First-principles data

Compound & Space group & Method & Shear modulus [GPa] & Young's modulus [GPa] \\
\hline
tetragonal EuCuSeF & P4/nmm & r2SCAN+rVV10 & 31 & 81 \\